Calculated properties

* Cu self-diffusion along the coincidence interface of Cu(111) with Ti(0001), matched at 4:3 surface cells, rotated by 30°, Ti strained by -0.6% and -0.6%: RPBE (remark: the same calculation in r2SCAN missed its lab check; an idealized interface; metastable, as the host can rebuild around the defect; may depend on the cell's width) change in diffusion activation energy from bulk to boundary (direction of lowest activation energy) -0.51 eV
* CsCl-type ruthenium monosilicide [Pm-3m]: RPBE (remark: not checked against measurements) specific Sharvin conductance, (001) plane 0.446 ×10¹⁵ S/m², specific Sharvin conductance, (110) plane 0.443 ×10¹⁵ S/m², specific Sharvin conductance, (111) plane 0.448 ×10¹⁵ S/m², ⟨G/A⟩ in the ballistic limit, averaged over all plane normals 0.445 ×10¹⁵ S/m²
* pair of neutral I and Ta atoms in vacuum, head-on approach along the lowest potential curve found, at the stated c.m. energy: scalar-relativistic PBE0 (remark: not checked against measurements) turning-point distance for a collision energy of 1000 eV 0.747 Å, turning-point distance for a collision energy of 3000 eV 0.551 Å
* hydroxylated wurtzite ZnO(0001) (5.6 bridging OH/nm²), surface Zn atom (bonded to 3 O, and to O of the adsorbate; 1.3 Å below the adsorbate-free surface's top heavy atom) beside reacted acetic acid (split into C2H3O2 (on Zn) and H (on O)), adsorbed at a surface density of 0.92 × 10¹⁴ per cm²: HSE06 ΔSCF on r²SCAN+rVV10 geometries (remark: the slab has an unscreened polarization field; the slab's own field lowers the top's lines by roughly 0.2 eV against the substrate's; its calibration, in a metal, may not carry over; other products may be lower) Zn 2p3/2 core-electron binding energy (CEBE) from the adsorbate-free substrate's vacuum level on a scale anchored to one measured line 1024.23 eV
* clean (0001) facet of Ru, reaction SiH2(NEt2)2 → SiH(NEt2)2* + H* (SiH2(NEt2)2 = bis(diethylamino)silane) at a full inhibitor layer of (dimethylamino)trimethylsilane (bound by SiMe3(NMe2) → SiC5H14N* + ½ H2; 1.9 per nm²), less one molecule per cell,, slab cell with a surface area of 1.57 nm²: r²SCAN+rVV10 (remark: the inhibitors move aside, over an unknown barrier) r‡(Si–H) for the reacting atoms 2.20 Å, r‡(H–Ru) for the reacting atoms 1.64 Å
* beta-silicon nitride, H_i–H_i center, charge -1, spin 1/2, about Cs symmetry, nucleus: H with 1 H at 0.74 Å, part of the defect, 2.84 Å from the atom with the most spin, mean of 2 alike: r²SCAN on HSE06 geometries (remark: this charge is never the stable one) ¹H Fermi contact coupling -0.74 MHz, ¹H anisotropic hyperfine constant b (A∥ = a + 2b) 2.04 MHz, spin density integrated over the atom's Voronoi cell 0.000 electrons
* monoclinic HfO2(-111), hydroxylated (2.3 nm⁻² terminal OH, 2.3 nm⁻² bridging OH, 2.3 nm⁻² H2O), etch step *Hf + *OH + HF(g) + NH3(g) → *Hf-F + H2O(g) + NH3(g) (HF turning OH into H2O, with NH3 as the proton's relay), A = 1.31 nm² per surface cell: HSE06-D3(BJ)//r²SCAN+rVV10 (remark: not checked against measurements; a higher saddle may lie on the way; the product is barely a minimum; the saddle covers only a later part of the step; the saddle covers only part of the step) reverse barrier from the adsorbed products 0.03 eV
* Al0.67Sc0.33N in the wurtzite structure with 2.08% of its cations and 2.08% of its nitrogen atoms removed to form compensating vacancies, σ = 0, Al31Sc16N47 SQS (one configuration), lowest path found for P reversal of 48 f.u., no constraint on the path: r²SCAN+rVV10 (remark: not checked against measurements) polarization reversal barrier 45.7 meV per formula unit
* pair of neutral Br and Cd atoms in vacuum, lowest potential curve found, separated-atom asymptote set to zero: scalar-relativistic PBE0 (remark: not checked against measurements) pair potential V(r) at r = 1.3 Å 50.35 eV, pair potential V(r) at r = 1.4 Å 32.79 eV, pair potential V(r) at r = 1.5 Å 21.12 eV, pair potential V(r) at r = 1.6 Å 13.26 eV, pair potential V(r) at r = 1.8 Å 4.382 eV, pair potential V(r) at r = 2 Å 0.428 eV
* one N atom replacing one Si atom 4.4 Å under the Si-terminated (112) face of WSi2 in its tetragonal form, N moves off-site on relaxation: BEEF-vdW on rescaled rev-vdW-DF2 geometries (remark: the same calculation in rev-vdW-DF2 missed its lab check on pure metals) ΔE for host + NH3(g) → host with N in place of one Si + 3/2 H2(g) + Si(s) 4.23 eV
* wurtzite CdSe [P63mc], Na on Cd's site: DD-RSH-CAM (remark: spin-orbit coupling matters here, and is left out; this method missed its lab check) trap level E_t − E_v (-/+) 0.33 eV, trap depth E_c − E_t (-/+) 1.77 eV
* silicon, Te_Si–Ga_Si center, charge +1, atom: Si with 3 Si at 2.34 to 2.35 Å and 1 Te at 2.60 Å, 2.6 Å from the defect: HSE06 ΔSCF on r²SCAN geometries (remark: such values missed their lab check; one k-point can split like atoms by about 0.3 eV; the frozen core may make Si's shifts 10 to 20% too large) ΔBE(Si 2p) vs. defect-free bulk 1.01 eV
* polar Pca2₁ phase of HfO2 with 6.25 cat.% Sn, (001)-oriented film at -2% biaxial strain, single Hf30Sn2O64 special quasirandom structure: r²SCAN+rVV10 (remark: not checked against measurements) tr(ε^S)/3 (static, relative) 19.3, film k value (static, out-of-plane, fixed strain) 20.5, ε_∞ (mean) 4.74, ε_11^S (static, a = long axis) 17.2, ε_b at fixed strain (static) 20.2, static k value along the polar c axis at fixed strain 20.5
* amorphous In-Ga-Zn oxide (In:Ga:Zn = 1:1:2), In atom (with a share of the trapped electrons; neighbours O at 2.13, 2.15, 2.19 and 2.31 Å; nearest metal Zn at 2.72 Å; 4.12 Å from the defect) at interstitial H (charge -1; as a hydroxyl; nearest metals Zn at 2.5 Å, In at 2.6 Å, Zn at 2.6 Å, Zn at 2.9 Å and Zn at 3.0 Å): HSE06 ΔSCF on r²SCAN geometries (remark: not checked against measurements; a learned potential made the glass; it may ionize in a larger cell; metals trap two of the electrons, and in HSE06 such forms are almost never as stable as charge +1; includes a lasting rearrangement of the glass; without the cell's charged background, about 0.2 eV higher per unit of positive charge) In 3d core-level shift (CLS) from the mean In binding energy in the pristine film -0.76 eV
* single Cu adatom at an Ta-substituted A-type step of Cu(111), with every second edge atom replaced by Ta: transition-state theory on r²SCAN+rVV10 (remark: this method missed its lab check on barriers; the added element's arrangement is assumed) jump rate per path over the step edge to the lower terrace at 25 °C 1.2e+06 s⁻¹, jump rate per path over the step edge to the lower terrace at 100 °C 2.2e+07 s⁻¹, jump rate per path over the step edge to the lower terrace at 250 °C 6.3e+08 s⁻¹, jump rate per path over the step edge to the lower terrace at 400 °C 4e+09 s⁻¹
* pseudomorphic Os/Ag(111), 2 ML film: r²SCAN+rVV10 vacuum level relative to the Fermi level 5.07 eV, nearest-neighbour distance between first-layer atoms and substrate Ag atoms 2.88 Å, average Bader charge of the first-layer atoms 0.05 e, size of the outermost atomic layer's Hirshfeld spin moment, per atom 0.00 Bohr magnetons, top-layer ε_d relative to E_F -1.77 eV
* gas-phase dissociative ionization e⁻ + RhMeCl → RhMe + Cl⁺ + 2 e⁻: CCSD(T)//ωB97X-D3(BJ) (remark: not checked against measurements; a ground state's spin is unsure) E_th (thermochemical, 0 K) 16.21 eV
* melt-quenched amorphous InGaZnO4 (quench rate 270 K/ps), Ga atom (bonded to 4 O; 3.47 Å from the defect) at an O vacancy holding two H (charge +2; as one H on metal and a hydroxyl; the missing O was bonded to 2 In and 2 Zn; nearest metals Zn at 1.7 Å, Zn at 1.9 Å, In at 2.9 Å, In at 3.4 Å and Ga at 3.5 Å): r2SCAN (remark: not checked against measurements; a learned potential made the glass; includes a lasting rearrangement of the glass; without the cell's charged background, about 0.2 eV higher per unit of positive charge; with the core hole its sign may differ) initial-state chemical shift of the Ga 1s binding energy from its mean in the defect-free film -0.16 eV, initial-state chemical shift of the Ga 1s XPS binding energy from the same atom's defect-free value 0.04 eV
* TiSi(210) slab (bulk axes b < c < a) with a layer of O adatoms on its Si-terminated surface, lateral cell area: 0.97 nm²: RPBE//rev-vdW-DF2 (remark: not checked against measurements) mean reaction energy per adsorbate for forming the adlayer from O2(g), at 1.0 nm⁻² -3.50 eV, mean reaction energy per adsorbate for forming the adlayer from O2(g), at 4.1 nm⁻² -3.46 eV, mean reaction energy per adsorbate for forming the adlayer from O2(g), at 6.2 nm⁻² -3.41 eV, mean reaction energy per adsorbate for forming the adlayer from O2(g), at 8.2 nm⁻² -3.36 eV
* gaseous Mn(MeCp)2: PBE0-D3(BJ) (remark: a ground state's spin is unsure) energy of the sextet relative to the doublet -18.4 kJ/mol
* AlN (wurtzite), Ca content 8.33% and Hf content 8.33% of cation sites, (0001)-oriented film at +2% biaxial strain, single Al40Ca4Hf4N48 special quasirandom structure: r²SCAN+rVV10 mass density ρ 3.965 g/cc, effective polar optical phonon frequency in the plane normal to c 590 cm⁻¹, ω_eff,∥ of the polar phonons (∥ c) 515 cm⁻¹
* BaIrP [P2_13], after r2SCAN structural relaxation: PBEsol + Boltzmann transport with a constant mean free path (remark: the same calculation in r2SCAN missed its lab check) apparent charge-carrier density from the modulus of the mean Hall constant at 295 K 0.660 ×10²² cm⁻³, Hall-effect mobility at 295 K per nm of carrier mean free path 2.48 cm² V⁻¹ s⁻¹
* Al(CH3CH(CH2)CH3)2Br/Al3Ta(110) (Al-terminated): r²SCAN+rVV10//rev-vdW-DF2 (remark: the same calculation in rev-vdW-DF2 missed its lab check; some starts fell apart, so it may be short-lived) ΔE_ads (negative for stable adsorption) -1.88 eV, formation energy relative to Al(s), HBr(g), CH4(g) and H2(g) 2.73 eV
* 2H-tungsten disulfide [P6_3/mmc], Cr_i: r²SCAN+rVV10 (remark: a lower state may be missing) N_unpaired (q = +2) 4, N_unpaired (q = +1) 5, m_loc(Cr), q = +2, PAW-sphere projection 3.31 Bohr magnetons, m_loc(Cr), q = +1, PAW-sphere projection 3.65 Bohr magnetons
* reactant complex of the gas-phase reaction Ru(C2H5)Cp(CO)2 + SiCl(OSiH3)3 → RuCpCl(CO)2 + Si(OSiH3)3(CH2CH3), singlet; second reactant: a molecular model of a chloride; surface modeled: silica: ωB97X-D3(BJ) distance between the Ru and C atoms whose bond is broken in the reaction 2.13 Å, Mayer bond order of the Ru–C bond broken in the reaction 0.92, distance between the Si and Cl atoms whose bond is broken in the reaction 2.04 Å, Mayer bond order of the Si–Cl bond broken in the reaction 1.17, Ru-Cl internuclear distance for the bond formed in going from reactants to products 4.81 Å, Ru-Cl MBO (bond formed on reaction) 0.00
* an isolated pair of neutral H and B atoms, lowest electronic state found, head-on collision, by centre-of-mass energy: scalar-relativistic ωB97M-V (remark: not checked against measurements) turning-point distance for a collision energy of 1 eV 0.780 Å, turning-point distance for a collision energy of 3 eV 0.726 Å, turning-point distance for a collision energy of 10 eV 0.610 Å, turning-point distance for a collision energy of 30 eV 0.4547 Å, turning-point distance for a collision energy of 100 eV 0.2665 Å, turning-point distance for a collision energy of 300 eV 0.1335 Å
* rhodium [Fm-3m], carbon interstitial at an edge dislocation with Burgers vector b = 1/2⟨110⟩, b = 1/2⟨110⟩, ξ ∥ ⟨112⟩, (111) glide plane, defect repeated periodically every 9.3 Å along the line: PBEsol C nearest-neighbour distance in bulk 1.99 Å, Löwdin charge of C in the bulk -0.59 e
* SiHCl3* dissociation to SiCl3* + H* on Si-terminated IrSi(011) (cell axes ordered b < a < c): harmonic transition-state theory on RPBE//rev-vdW-DF2 log10 of the reverse rate constant in s⁻¹ at 300 °C, per site at unit coverages 2.4, base-10 logarithm of the reactive sticking coefficient at 300 °C -7.6
* tetragonal (P42/nmc) ZrO2 with Ba on 3.12% of the cation sites and compensating vacancies on 1.56% of the O sites, clamped to the polar phase's (111) plane at -3% biaxial strain, in its own lowest orientation, one quasi-random Zr31BaO63 cell: LDA (remark: the same calculation in r2SCAN+rVV10 missed its lab check; the tetragonal cell is distorted, and is tetragonal only on average) tr(ε^S)/3 (static, relative) 37.4, static κ normal to the film at fixed strain, fourfold axis about 55° off the film normal 49.9, lowest eigenvalue of the clamped static dielectric tensor 18.9, intermediate principal value of the clamped static dielectric tensor 30.1, largest principal low-frequency dielectric constant, clamped (fixed strain) 63.2
* K2Hg7 [P-3m1], after r2SCAN structural relaxation: LAK Fermi velocity averaged over the Fermi surface 7.31 ×10⁵ m/s
* bare Mo(110) versus amorphous Si3N4 with 4.3 NH2 and 4.3 NH per nm², initial uptake of tetrakis(dimethylamido)molybdenum after the inhibitor acetylacetone (enol) (100 Pa; a layer with a one-molecule gap in each cell wherever it stays), precursor at 10 Pa: transition-state theory on optB88-vdW//r²SCAN+rVV10 (no better than guessing on published processes) (remark: r2SCAN+rVV10 missed its lab check on sticking probabilities; first steps on ideal surfaces, not a film's selectivity; one patch of a glass that a learned potential made; the reference surface relaxed to a lower form; the slab has a lower form; this approach missed its lab check on selectivity; uptake on Mo(110) may be too high) log10 of the Mo(110)/Si3N4 uptake rate ratio at 150 °C 28.2, log10 of the Mo(110)/Si3N4 uptake rate ratio at 250 °C 22.3, log10 of the Mo(110)/Si3N4 uptake rate ratio at 350 °C 18.3
* reaction MoHCp2* → MoH(Cp)* + (Cp)* on Mo(111): rev-vdW-DF2 (remark: this method puts whole depositions too far uphill) ΔE_rxn (species adsorbed separately) -0.66 eV